Relaxed structures from a DFT study of interstitial N near the interface of amorphous HfO2 on amorphous In3GaZn2O8

They can include metastable forms and reference structures, such as a clean host or a free molecule. Learned potentials proposed many of the starting structures, and made any amorphous part.

A periodic cell (Ga10Hf40In30NO160Zn20, charge +2, net moment 1 μB), relaxed in r2SCAN:
261
Lattice="11 0 0 0 11 0 0 0 26.6804" pbc="T T T"
In 1.71 9.222 0.283
O 5.078 0.087 0.531
Ga 0.895 4.103 0.718
O 4.715 5.54 0.716
O 3.43 8.144 0.729
In 9.604 1.828 0.875
O 10.556 5.406 0.917
N 6.097 5.623 0.947
Zn 5.288 2 1.107
O 0.252 7.849 1.177
O 8.704 7.153 1.485
Zn 6.868 7.638 1.51
O 7.52 9.62 1.5
O 6.548 4.759 1.846
In 9.679 9.419 1.762
In 1.961 0.984 1.938
O 0.706 2.66 1.933
O 1.995 5.145 1.928
In 4.774 9.536 1.906
O 0.731 10.257 1.886
In 8.802 5.239 2.333
In 3.62 6.535 2.305
O 3.669 2.198 2.429
Ga 0.662 6.459 2.397
Zn 7.24 0.31 2.477
O 9.257 0.441 2.49
O 9.181 3.223 2.514
O 6.478 2.139 2.669
O 5.338 7.654 2.817
O 3.114 10.431 2.921
Zn 2.916 3.786 3.241
O 2.001 7.378 3.328
Zn 5.716 3.626 3.592
O 5.739 10.578 3.567
O 10.443 5.887 3.653
In 1.498 9.313 3.722
Zn 4.272 0.833 3.846
O 4.456 5.027 3.778
In 10.978 3.328 3.924
O 10.229 9.066 3.852
Zn 8.071 2.413 3.955
O 7.811 5.648 4.181
O 0.684 1.233 4.261
In 9.936 0.087 4.545
In 5.739 6.647 4.74
In 9.239 7.349 4.703
O 1.769 3.977 4.757
O 7.977 0.659 4.93
O 7.292 8.096 4.909
O 9.441 3.355 5.324
O 6.763 3.161 5.401
In 6.61 9.921 5.38
O 3.499 1.361 5.481
O 3.801 6.995 5.683
Ga 7.977 4.626 5.765
O 1.829 9.41 5.768
In 1.527 1.114 6.227
In 2.605 5.289 6.162
O 6.327 5.533 6.397
O 4.729 9.746 6.388
O 10.62 0.041 6.533
Ga 3.315 8.536 6.547
O 9.899 7.976 6.552
Ga 4.251 0.463 6.927
In 7.589 1.476 6.888
Zn 5.442 3.619 6.914
Zn 0.314 9.186 7.018
O 8.963 5.314 7.192
O 7.45 10.405 7.226
O 5.567 1.63 7.416
O 0.996 5.522 7.423
O 3.79 4.311 7.511
In 10.578 3.98 7.715
O 2.717 0.335 7.907
O 0.815 2.264 7.889
Ga 9.149 7.022 7.902
O 9.025 2.388 8.008
Zn 6.296 6.1 8.201
O 2.77 8.126 8.256
In 10.239 0.589 8.555
O 7.549 7.527 8.717
O 6.32 4.12 8.793
Zn 1.445 6.718 8.949
O 0.468 9.795 8.877
In 7.014 9.658 9.091
Zn 2.101 1.954 9.343
O 10.401 7.006 9.263
Zn 5.421 1.325 9.448
In 2.605 9.813 9.537
In 4.278 4.481 9.579
O 4.973 10.399 9.579
O 7.291 1.254 9.71
O 9.024 10.043 9.732
In 7.976 3.361 9.777
O 9.993 4.257 9.781
O 5.24 6.459 9.836
O 3.97 2.454 9.863
O 2.613 5.673 10.228
Ga 10.49 8.805 10.257
O 10.398 1.234 10.496
O 2.288 0.48 10.736
O 1.304 8.035 10.716
Ga 9.779 5.924 10.781
In 6.984 7.063 11.025
In 3.722 7.213 11.125
O 1.63 2.988 11.164
O 7.984 5.266 11.171
O 6.628 9.09 11.156
In 8.511 0.578 11.262
O 9.154 7.674 11.318
In 10.587 3.049 11.599
O 3.524 9.183 11.582
Ga 5.139 10.138 11.558
Zn 0.734 0.4 11.83
O 8.485 2.705 11.791
In 3.544 1.931 11.917
O 4.042 4.097 12.062
In 2.008 4.807 12.103
O 10.777 9.713 12.08
O 5.422 0.902 12.215
O 10.844 5.246 12.174
O 5.367 6.778 12.545
In 1.319 8.37 12.796
Zn 8.047 4.231 12.915
O 8.041 10.695 13.037
O 10.815 1.522 13.15
In 9.111 8.803 13.101
O 2.571 6.612 13.188
Ga 4.97 5.109 13.253
O 2.611 1.016 13.571
O 5.195 9.862 13.666
O 6.385 4.107 13.789
O 10.694 7.517 13.881
O 1.223 3.95 13.955
Zn 5.86 8.058 13.989
O 7.709 7.687 14.055
Hf 6.356 0.426 14.21
Zn 3.372 10.38 14.329
O 9.186 4.624 14.424
Hf 10.969 5.607 14.388
Zn 9.777 0.745 14.675
Hf 1.187 2.051 14.686
O 2.227 8.781 14.691
O 4.307 5.301 14.994
O 5.202 1.939 15.09
Hf 3.142 6.993 15.341
O 8.08 0.446 15.391
O 0.483 10.97 15.381
Zn 8.283 6.71 15.557
O 10.431 2.449 15.661
O 4.895 7.984 15.68
Hf 5.82 3.906 15.76
O 1.489 5.934 15.846
O 2.465 2.394 16.229
O 5.857 10.762 16.174
O 10.002 5.963 16.276
O 3.117 10.726 16.291
O 7.484 2.812 16.381
Hf 9.251 3.876 16.434
O 6.953 5.452 16.392
Hf 1.357 9.752 16.646
Hf 4.343 1.212 16.833
O 7.649 7.945 17.05
Hf 5.825 8.942 17.201
Hf 7.799 0.924 17.312
O 2.533 7.831 17.319
O 4.668 3.429 17.351
O 10.819 8.296 17.373
O 0.145 4.118 17.605
Hf 0.649 6.421 17.667
O 9.497 10.683 17.656
Hf 2.029 3.323 17.918
O 8.628 4.645 18.235
O 5.95 1.278 18.301
O 9.253 2.076 18.253
Hf 9.056 8.808 18.326
Hf 7.082 6.025 18.355
O 5.308 7.388 18.427
O 4.499 9.9 18.545
O 7.242 10.033 18.524
O 1.306 10.668 18.473
O 3.375 1.886 18.671
O 2.189 5.19 18.737
O 0.906 2.132 19.133
Hf 10.493 0.556 19.227
Hf 3.571 8.141 19.289
Hf 5.253 3.002 19.406
Hf 10.062 3.671 19.43
O 5.999 4.829 19.396
O 10.688 5.864 19.528
O 8.361 7.189 19.496
O 1.462 7.709 19.746
O 10.024 9.476 20.001
Hf 5.945 10.713 20.04
Hf 2.517 0.651 20.057
O 6.835 2.407 20.489
O 3.618 6.603 20.637
O 4.534 1.032 20.72
O 9.835 1.934 20.713
Hf 1.531 5.775 20.657
O 2.735 9.68 20.729
O 8.742 4.498 20.751
O 0.658 0.171 21.006
O 5.148 9.078 20.955
O 4.278 3.686 21.097
O 0.511 3.982 21.054
Hf 9.323 6.344 21.134
Hf 0.709 9.058 21.194
O 7.382 10.685 21.401
O 2.324 1.907 21.699
O 0.126 6.954 21.929
Hf 7.508 3.45 21.96
Hf 0.349 2.122 22.055
Hf 4.425 5.489 22.119
O 8.034 7.599 22.1
O 6.426 5.19 22.388
Hf 3.907 9.165 22.542
Hf 4.172 2.127 22.596
O 2.317 5.643 22.57
Hf 8.206 9.518 22.673
O 1.971 8.54 22.835
O 10.222 9.388 22.801
O 4.165 0.055 23.127
O 8.881 5.364 23.1
O 6.21 2.357 23.248
O 8.909 2.602 23.27
O 4.754 7.379 23.282
O 4.06 4.044 23.55
O 0.66 0.648 23.738
O 0.487 3.225 23.8
Hf 7.274 6.566 23.759
Hf 1.429 6.847 23.868
O 7.264 8.607 24.29
O 8.634 10.891 24.263
Hf 9.796 4.165 24.498
O 3.298 1.916 24.596
Hf 7.538 1.674 24.659
Hf 10.548 10.226 24.674
O 6.152 0.148 24.886
O 10.953 5.905 24.892
O 3.739 9.228 24.857
O 5.69 5.793 24.994
O 2.891 6.226 25.233
Hf 4.159 0.16 25.273
Hf 1.213 1.885 25.276
O 0.626 8.48 25.258
Hf 3.944 4.202 25.476
O 8.367 6.162 25.496
Hf 4.5 7.468 25.493
O 8.204 3.405 25.573
Zn 6.894 4.639 26.053
Hf 7.314 9.903 26.072
O 10.838 0.566 26.191
O 5.441 3.094 26.197
O 10.7 3.127 26.193
O 9.297 9.1 26.204
O 2.255 3.509 26.292
Hf 9.993 7.061 26.343
O 2.393 0.294 26.485
O 7.923 0.909 26.613
O 5.941 8.411 26.598

A periodic cell (Ga10Hf40In30NO160Zn20, charge +2, net moment 1 μB), relaxed in r2SCAN:
261
Lattice="11 0 0 0 11 0 0 0 26.6804" pbc="T T T"
In 1.688 9.253 0.264
O 5.053 0.14 0.529
Ga 0.893 4.135 0.725
O 4.699 5.717 0.672
O 3.403 8.203 0.744
In 9.585 1.868 0.864
O 10.538 5.43 0.955
Zn 5.241 2.022 1.125
N 5.98 5.938 1.105
O 0.23 7.879 1.17
O 6.654 4.788 1.329
O 8.682 7.198 1.495
O 7.54 9.672 1.524
Zn 6.852 7.761 1.655
In 9.696 9.463 1.76
In 1.963 1.017 1.935
O 0.696 2.683 1.927
O 1.961 5.198 1.937
In 4.743 9.619 1.913
O 0.746 10.285 1.876
In 8.765 5.262 2.299
In 3.549 6.643 2.319
O 3.65 2.234 2.41
Ga 0.598 6.492 2.406
Zn 7.273 0.38 2.487
O 9.283 0.482 2.483
O 9.156 3.238 2.526
O 6.463 2.216 2.683
O 5.227 7.802 2.929
O 3.121 10.507 2.956
Zn 2.971 3.838 3.236
Zn 5.986 3.965 3.237
O 1.912 7.411 3.366
O 4.495 5.091 3.59
O 5.769 10.645 3.562
O 10.314 5.976 3.672
In 1.519 9.38 3.73
Zn 4.328 0.945 3.843
In 10.992 3.301 3.902
O 10.274 9.151 3.863
Zn 8.028 2.452 4.037
O 7.438 5.249 3.984
O 0.728 1.238 4.261
In 9.953 0.152 4.556
O 1.779 4.008 4.723
In 5.685 6.629 4.721
In 9.368 7.475 4.768
O 7.369 8.003 4.769
O 7.986 0.633 4.928
O 9.498 3.394 5.324
In 6.645 9.851 5.317
O 3.53 1.35 5.503
O 6.879 3.057 5.671
O 3.759 6.932 5.675
Ga 7.93 4.619 5.764
O 1.854 9.401 5.776
In 1.563 1.128 6.24
In 2.578 5.246 6.205
O 4.755 9.665 6.342
O 6.34 5.588 6.378
O 10.658 0.06 6.541
Ga 3.316 8.486 6.539
O 9.909 8.065 6.634
Ga 4.263 0.375 6.911
In 7.58 1.404 6.944
Zn 5.428 3.517 6.934
O 8.994 5.375 7.094
Zn 0.381 9.22 7.057
O 7.443 10.315 7.19
O 0.973 5.5 7.444
O 5.547 1.53 7.472
O 3.812 4.283 7.517
In 10.543 3.957 7.672
O 2.73 0.288 7.903
O 0.844 2.273 7.895
Ga 9.149 7.029 7.92
O 9.044 2.354 8.023
Zn 6.279 6.079 8.197
O 2.76 8.102 8.251
In 10.272 0.589 8.565
O 7.544 7.498 8.734
O 6.325 4.103 8.79
O 0.49 9.8 8.916
Zn 1.44 6.696 8.966
In 7.018 9.63 9.089
O 10.403 6.996 9.274
Zn 2.11 1.946 9.356
Zn 5.402 1.273 9.472
In 2.626 9.794 9.547
In 4.291 4.46 9.594
O 4.968 10.344 9.593
O 7.289 1.21 9.692
O 9.03 10.023 9.721
In 7.971 3.333 9.776
O 9.973 4.252 9.758
O 5.238 6.442 9.842
O 3.977 2.436 9.881
O 2.617 5.646 10.23
Ga 10.496 8.792 10.267
O 10.401 1.215 10.51
O 2.299 0.466 10.743
O 1.313 8.008 10.723
Ga 9.773 5.905 10.782
In 6.984 7.045 11.032
In 3.716 7.192 11.133
O 1.627 2.969 11.171
O 7.981 5.248 11.182
O 6.645 9.076 11.167
In 8.51 0.549 11.255
O 9.156 7.658 11.325
In 10.581 3.035 11.592
O 3.524 9.161 11.603
Ga 5.146 10.107 11.576
Zn 0.742 0.387 11.838
O 8.476 2.681 11.783
In 3.548 1.913 11.93
O 4.044 4.08 12.071
In 2.007 4.788 12.108
O 10.782 9.698 12.083
O 5.429 0.881 12.213
O 10.841 5.221 12.171
O 5.367 6.765 12.551
In 1.324 8.356 12.801
Zn 8.049 4.209 12.917
O 8.053 10.685 13.045
In 9.114 8.786 13.105
O 10.819 1.514 13.152
O 2.57 6.594 13.194
Ga 4.971 5.095 13.259
O 2.614 0.999 13.579
O 5.203 9.847 13.673
O 6.388 4.096 13.795
O 10.697 7.5 13.88
O 1.226 3.938 13.962
Zn 5.862 8.039 14.001
O 7.712 7.673 14.064
Hf 6.36 0.415 14.215
Zn 3.378 10.363 14.336
O 9.19 4.603 14.426
Hf 10.97 5.591 14.391
Zn 9.777 0.733 14.671
Hf 1.187 2.038 14.691
O 2.228 8.767 14.697
O 4.308 5.29 14.998
O 5.204 1.929 15.093
Hf 3.142 6.98 15.347
O 8.081 0.443 15.395
O 0.482 10.956 15.382
Zn 8.283 6.7 15.569
O 10.435 2.436 15.668
O 4.893 7.974 15.688
Hf 5.822 3.898 15.766
O 1.489 5.923 15.852
O 2.469 2.385 16.232
O 5.858 10.751 16.176
O 10.002 5.951 16.275
O 3.118 10.714 16.295
O 7.484 2.807 16.385
Hf 9.254 3.863 16.438
O 6.946 5.448 16.4
Hf 1.356 9.741 16.65
Hf 4.341 1.202 16.835
O 7.648 7.939 17.056
Hf 5.825 8.935 17.209
Hf 7.799 0.919 17.317
O 2.532 7.822 17.325
O 4.668 3.427 17.357
O 10.818 8.286 17.375
O 0.147 4.114 17.608
Hf 0.649 6.412 17.673
O 9.495 10.677 17.658
Hf 2.031 3.319 17.92
O 9.255 2.074 18.249
O 8.629 4.641 18.236
O 5.947 1.271 18.299
Hf 9.056 8.802 18.331
Hf 7.08 6.018 18.364
O 5.308 7.381 18.435
O 7.242 10.028 18.532
O 1.307 10.661 18.474
O 4.5 9.895 18.552
O 3.374 1.879 18.672
O 2.189 5.184 18.746
O 0.906 2.128 19.131
Hf 10.495 0.552 19.225
Hf 3.569 8.139 19.294
Hf 5.25 2.993 19.408
Hf 10.063 3.669 19.431
O 6.005 4.819 19.413
O 10.687 5.861 19.533
O 8.358 7.184 19.502
O 1.462 7.705 19.752
O 10.026 9.47 20.002
Hf 5.947 10.71 20.049
Hf 2.515 0.645 20.059
O 6.835 2.385 20.482
O 3.62 6.605 20.645
O 4.531 1.032 20.72
O 9.835 1.931 20.705
Hf 1.53 5.772 20.666
O 2.738 9.677 20.733
O 8.737 4.495 20.752
O 0.656 0.166 21.006
O 5.152 9.074 20.965
O 4.279 3.684 21.1
O 0.508 3.981 21.056
Hf 9.32 6.34 21.142
Hf 0.711 9.054 21.196
O 7.381 10.673 21.413
O 2.317 1.907 21.695
O 0.126 6.951 21.935
Hf 7.503 3.439 21.95
Hf 0.339 2.12 22.057
Hf 4.428 5.489 22.119
O 8.017 7.58 22.108
O 6.424 5.173 22.414
Hf 4.162 2.123 22.594
O 2.321 5.649 22.581
Hf 3.915 9.154 22.555
Hf 8.198 9.492 22.678
O 1.975 8.539 22.838
O 10.216 9.378 22.797
O 4.17 0.05 23.12
O 8.891 5.369 23.1
O 6.209 2.345 23.243
O 8.916 2.599 23.241
O 4.775 7.366 23.308
O 4.059 4.046 23.552
O 0.647 0.659 23.73
O 0.481 3.235 23.799
Hf 7.275 6.545 23.786
Hf 1.426 6.854 23.879
O 8.634 10.877 24.249
O 7.272 8.582 24.316
Hf 9.792 4.173 24.5
Hf 7.554 1.638 24.624
O 3.262 1.905 24.566
Hf 10.548 10.232 24.665
O 6.151 0.131 24.882
O 10.954 5.915 24.917
O 3.741 9.233 24.863
O 5.713 5.778 25.053
O 2.897 6.253 25.242
O 0.625 8.498 25.246
Hf 4.154 0.174 25.267
Hf 1.205 1.898 25.274
Hf 3.917 4.241 25.464
O 8.372 6.111 25.512
Hf 4.52 7.487 25.527
O 8.226 3.346 25.555
Zn 6.839 4.491 26.026
Hf 7.314 9.907 26.085
O 10.819 0.585 26.178
O 5.355 3.068 26.181
O 10.704 3.16 26.202
O 9.296 9.11 26.2
O 2.247 3.53 26.292
Hf 9.957 7.074 26.353
O 2.381 0.318 26.473
O 7.918 0.909 26.603
O 5.915 8.486 26.642

A periodic cell (Ga10Hf40In30NO160Zn20, charge +2, net moment 1 μB), relaxed in r2SCAN:
261
Lattice="11 0 0 0 11 0 0 0 26.6804" pbc="T T T"
In 1.652 9.27 0.269
O 5.15 10.955 0.429
Zn 6.064 1.712 0.667
Ga 0.832 4.137 0.722
O 4.691 5.489 0.68
O 3.394 8.181 0.673
In 9.589 1.839 0.906
O 10.478 5.422 0.914
N 6.051 5.651 0.9
O 0.198 7.884 1.148
O 8.663 7.165 1.488
Zn 6.836 7.657 1.534
O 7.468 9.643 1.485
O 6.565 4.703 1.702
In 9.638 9.431 1.73
O 0.584 2.689 1.934
O 1.912 5.178 1.944
In 4.734 9.549 1.921
O 0.7 10.305 1.874
In 1.921 1.065 1.978
In 3.564 6.57 2.237
In 8.772 5.251 2.358
Ga 0.607 6.517 2.392
O 9.236 0.433 2.458
O 6.415 2.03 2.552
O 3.553 2.333 2.592
Zn 7.262 0.185 2.698
O 9.073 3.212 2.66
Zn 5.234 3.513 2.736
O 5.286 7.661 2.793
O 3.085 10.497 2.883
O 1.971 7.452 3.261
Zn 2.737 3.906 3.38
O 4.425 5.039 3.593
O 5.66 10.55 3.632
O 10.41 5.935 3.651
In 1.466 9.371 3.715
Zn 4.239 0.88 3.847
O 10.185 9.091 3.835
Zn 7.749 2.491 3.946
In 10.886 3.339 3.984
O 0.651 1.257 4.25
O 7.802 5.611 4.22
In 9.899 0.113 4.534
In 5.699 6.533 4.682
In 9.191 7.375 4.7
O 7.922 0.641 4.863
O 1.658 3.98 4.906
O 7.221 8.058 4.861
In 6.55 9.859 5.432
O 3.455 1.328 5.502
O 6.938 3.083 5.62
O 9.636 3.565 5.593
O 3.755 6.936 5.66
Ga 7.986 4.642 5.849
O 1.803 9.362 5.755
In 1.491 1.184 6.24
In 2.552 5.293 6.281
O 6.256 5.494 6.389
O 4.687 9.704 6.433
O 10.605 0.059 6.517
Ga 3.282 8.482 6.536
O 9.856 7.981 6.554
Ga 4.198 0.427 6.943
In 7.576 1.444 6.913
Zn 5.428 3.578 6.907
Zn 0.288 9.195 7.002
O 7.456 10.374 7.222
O 5.529 1.574 7.426
O 8.81 5.343 7.372
O 3.766 4.246 7.536
O 0.934 5.548 7.495
In 10.514 3.978 7.65
O 2.666 0.328 7.924
O 0.794 2.274 7.923
Ga 9.113 7.069 7.936
O 9.011 2.335 8.063
Zn 6.327 6.069 8.199
O 2.755 8.103 8.258
In 10.251 0.591 8.565
O 7.501 7.567 8.737
O 6.301 4.089 8.803
O 0.448 9.786 8.868
Zn 1.417 6.73 9
In 6.989 9.689 9.115
O 10.368 7.037 9.288
Zn 5.387 1.312 9.445
Zn 2.094 1.947 9.357
In 2.586 9.802 9.535
In 4.283 4.468 9.592
O 4.927 10.381 9.604
O 7.252 1.205 9.721
O 9.014 10.037 9.745
In 7.972 3.351 9.768
O 9.995 4.249 9.783
O 5.25 6.436 9.847
O 3.956 2.445 9.889
O 2.623 5.676 10.247
Ga 10.473 8.81 10.267
O 10.399 1.215 10.517
O 1.296 8.044 10.711
O 2.288 0.463 10.757
Ga 9.771 5.914 10.779
In 6.99 7.075 11.022
In 3.749 7.211 11.127
O 1.636 2.975 11.191
O 7.978 5.265 11.171
O 6.609 9.098 11.175
In 8.501 0.571 11.262
O 9.139 7.668 11.347
In 10.586 3.049 11.573
O 3.502 9.165 11.628
Ga 5.115 10.131 11.58
Zn 0.729 0.399 11.838
O 8.48 2.697 11.782
In 3.544 1.921 11.935
O 4.052 4.091 12.077
In 2.019 4.805 12.107
O 10.78 9.713 12.093
O 5.418 0.89 12.244
O 10.854 5.25 12.173
O 5.385 6.787 12.566
In 1.348 8.388 12.792
Zn 8.065 4.231 12.904
O 8.045 10.696 13.045
In 9.122 8.803 13.116
O 10.832 1.537 13.159
Ga 4.992 5.108 13.248
O 2.582 6.617 13.201
O 2.638 1.017 13.611
O 5.199 9.85 13.688
O 6.41 4.116 13.796
O 10.718 7.529 13.882
O 1.246 3.963 13.966
Zn 5.864 8.05 14.038
O 7.718 7.715 14.095
Hf 6.372 0.404 14.213
O 9.207 4.627 14.414
Hf 10.986 5.617 14.371
Zn 3.391 10.376 14.368
Zn 9.796 0.754 14.666
Hf 1.201 2.066 14.686
O 2.233 8.792 14.713
O 4.338 5.305 14.996
O 5.234 1.945 15.092
Hf 3.168 6.991 15.323
O 8.111 0.419 15.396
O 0.517 10.996 15.393
Zn 8.301 6.728 15.575
O 10.443 2.45 15.674
O 4.899 7.999 15.735
Hf 5.849 3.912 15.756
O 1.511 5.942 15.835
O 2.494 2.388 16.234
O 5.865 10.748 16.186
O 10.018 5.966 16.265
O 7.513 2.81 16.369
Hf 9.265 3.886 16.42
O 6.996 5.441 16.399
O 3.163 10.694 16.357
Hf 1.355 9.757 16.647
Hf 4.366 1.222 16.81
O 7.665 7.944 17.079
Hf 7.857 0.926 17.302
O 2.536 7.816 17.317
O 10.846 8.283 17.343
Hf 5.865 8.961 17.276
O 4.68 3.464 17.364
O 0.179 4.131 17.593
Hf 0.642 6.394 17.643
O 9.577 10.683 17.654
Hf 2.052 3.313 17.922
O 8.677 4.647 18.231
O 5.975 1.298 18.263
O 9.264 2.063 18.287
Hf 9.104 8.815 18.325
Hf 7.112 6.012 18.366
O 5.322 7.314 18.415
O 7.302 10.078 18.513
O 1.393 10.624 18.504
O 3.405 1.868 18.67
O 2.217 5.204 18.729
O 4.628 9.802 18.759
O 0.914 2.111 19.083
Hf 3.52 8.073 19.167
Hf 10.532 0.529 19.269
Hf 5.239 2.992 19.38
Hf 10.112 3.668 19.422
O 6.144 4.742 19.464
O 10.712 5.875 19.532
O 8.376 7.189 19.49
O 1.482 7.725 19.78
O 10.152 9.409 19.949
Hf 2.62 0.57 20.051
Hf 6.255 10.997 20.135
O 6.832 2.23 20.445
Hf 1.551 5.781 20.647
O 3.69 6.643 20.607
O 4.578 1.061 20.744
O 9.922 1.947 20.717
O 8.79 4.493 20.756
O 2.966 9.605 20.768
O 0.761 0.125 21.014
O 0.567 3.99 21.032
O 4.311 3.72 21.074
Hf 9.338 6.372 21.145
O 7.992 10.883 21.067
Hf 0.741 9.038 21.247
O 2.35 1.933 21.621
O 5.835 9.62 21.666
Hf 7.466 3.459 21.846
O 0.144 6.967 21.941
Hf 0.408 2.121 22.044
Hf 4.44 5.537 22.119
O 8.016 7.641 22.063
O 6.445 5.2 22.362
O 2.337 5.681 22.547
Hf 7.981 9.6 22.533
Hf 4.134 2.188 22.584
Hf 4.024 9.252 22.589
O 10.101 9.389 22.757
O 2.009 8.563 22.874
O 6.187 2.349 23.142
O 8.915 5.464 23.081
O 3.968 0.162 23.168
O 8.836 2.691 23.19
O 4.787 7.384 23.236
O 4.057 4.082 23.526
O 0.624 0.661 23.729
Hf 7.26 6.62 23.722
O 0.453 3.235 23.788
Hf 1.426 6.872 23.859
O 8.534 10.934 24.178
O 7.171 8.63 24.284
Hf 9.771 4.212 24.457
Hf 7.511 1.724 24.558
O 3.279 2.038 24.641
Hf 10.441 10.223 24.591
O 6.093 0.221 24.826
O 3.824 9.256 24.8
O 10.945 5.926 24.907
O 5.677 5.804 24.953
O 2.884 6.227 25.205
O 0.568 8.517 25.239
Hf 4.1 0.216 25.259
Hf 1.139 1.898 25.291
O 8.191 3.432 25.511
Hf 3.911 4.128 25.462
O 8.337 6.184 25.47
Hf 4.496 7.46 25.454
Zn 6.901 4.693 25.984
Hf 7.192 9.889 26.03
O 5.495 3.078 26.1
O 10.751 0.576 26.155
O 10.646 3.145 26.186
O 9.208 9.128 26.165
O 2.198 3.525 26.322
Hf 9.946 7.089 26.321
O 2.364 0.341 26.486
O 7.82 1.012 26.591
O 5.935 8.344 26.587
